Calculated properties

When LuBi3O6 (lutetium bismuth oxide) (space group R-3, No. 148) is calculated with G0W0@r2SCAN (with r2SCAN's spin-orbit coupling added), the theoretical minimum direct band gap (G0W0+SOC) is 3.72 eV and the theoretical offset of the smallest direct gap above the band gap in G0W0 with SOC is 0.00 eV. We ran G0W0@r2SCAN (with r2SCAN's spin-orbit coupling added) on ZnBeGe2N4 (space group I-4, No. 82) and found that its theoretical minimum direct band gap (G0W0+SOC) is 4.13 eV and its theoretical offset of the smallest direct gap above the band gap in G0W0 with SOC is 0.00 eV. We ran G0W0@r2SCAN on NaOCN (space group R3m, No. 160) and found that its theoretical minimum direct band gap (G0W0+SOC) is 8.48 eV and its theoretical offset of the smallest direct gap above the band gap in G0W0 with SOC is 0.20 eV. When Ga2GeTe (space group I-42d, No. 122) is calculated with G0W0@r2SCAN (with r2SCAN's spin-orbit coupling added), the theoretical minimum direct band gap (G0W0+SOC) is 0.81 eV and the theoretical offset of the smallest direct gap above the band gap in G0W0 with SOC is 0.00 eV. We ran G0W0@r2SCAN (with r2SCAN's spin-orbit coupling added) on ZrOTe (space group P4/nmm, No. 129) and found that its theoretical minimum direct band gap (G0W0+SOC) is 1.59 eV and its theoretical offset of the smallest direct gap above the band gap in G0W0 with SOC is 0.24 eV. We ran G0W0@r2SCAN (with r2SCAN's spin-orbit coupling added) on Bi3InTa4O16 (bismuth indium tantalum oxide) (space group P1, No. 1) and found that its theoretical minimum direct band gap (G0W0+SOC) is 4.31 eV and its theoretical offset of the smallest direct gap above the band gap in G0W0 with SOC is 0.04 eV. We ran G0W0@r2SCAN (with r2SCAN's spin-orbit coupling added) on CsHg2Br5 (cesium mercury bromide) (space group P21/m, No. 11) and found that its theoretical minimum direct band gap (G0W0+SOC) is 3.83 eV and its theoretical offset of the smallest direct gap above the band gap in G0W0 with SOC is 0.00 eV. We ran G0W0@r2SCAN (with r2SCAN's spin-orbit coupling added) on Ba3Hf2O7 (space group I4/mmm) and found that its theoretical minimum direct band gap (G0W0+SOC) is 5.72 eV and its theoretical offset of the smallest direct gap above the band gap in G0W0 with SOC is 0.05 eV. When MgBeSe2 (space group I-42d) is calculated with G0W0@r2SCAN (with r2SCAN's spin-orbit coupling added), the theoretical minimum direct band gap (G0W0+SOC) is 4.43 eV and the theoretical offset of the smallest direct gap above the band gap in G0W0 with SOC is 0.00 eV. When Cd2SnGeP4 (space group I-4, No. 82) is calculated with G0W0@r2SCAN (with r2SCAN's spin-orbit coupling added), the theoretical minimum direct band gap (G0W0+SOC) is 1.37 eV and the theoretical offset of the smallest direct gap above the band gap in G0W0 with SOC is 0.00 eV. We ran G0W0@r2SCAN (with r2SCAN's spin-orbit coupling added) on Bi2OTe2 (space group P4/nmm) and found that its theoretical minimum direct band gap (G0W0+SOC) is 0.68 eV and its theoretical offset of the smallest direct gap above the band gap in G0W0 with SOC is 0.16 eV. We ran G0W0@r2SCAN (with r2SCAN's spin-orbit coupling added) on CaZrN2 (space group R-3m) and found that its theoretical minimum direct band gap (G0W0+SOC) is 2.16 eV and its theoretical offset of the smallest direct gap above the band gap in G0W0 with SOC is 0.69 eV. When ZnGeAsP (space group I212121) is calculated with G0W0@r2SCAN (with r2SCAN's spin-orbit coupling added), the theoretical minimum direct band gap (G0W0+SOC) is 1.72 eV and the theoretical offset of the smallest direct gap above the band gap in G0W0 with SOC is 0.04 eV. We ran G0W0@r2SCAN (with r2SCAN's spin-orbit coupling added) on pyrite-type MgSe2 and found that its theoretical minimum direct band gap (G0W0+SOC) is 3.39 eV and its theoretical offset of the smallest direct gap above the band gap in G0W0 with SOC is 0.16 eV. When Ca4PdO6 (calcium palladium oxide) (space group R-3c, No. 167) is calculated with G0W0@r2SCAN (with r2SCAN's spin-orbit coupling added), the theoretical minimum direct band gap (G0W0+SOC) is 3.97 eV and the theoretical offset of the smallest direct gap above the band gap in G0W0 with SOC is 0.00 eV. We ran G0W0@r2SCAN (with r2SCAN's spin-orbit coupling added) on CdSbP (space group C2) and found that its theoretical minimum direct band gap (G0W0+SOC) is 1.13 eV and its theoretical offset of the smallest direct gap above the band gap in G0W0 with SOC is 0.46 eV.